Formula	Symmetry	Method	Density of states at the Fermi level [per eV per atom]
CrP4O12	C2/c	r2SCAN+U	0.076